Crystal, Space group, Method, Formation energy [eV/atom]
SrHg2Ga2, I4/mmm, r2SCAN, -0.36